With GGA-PBE, we obtain for PdCuIn (P3m1, trigonal) a mean atomic volume of 16.3 A^3/atom.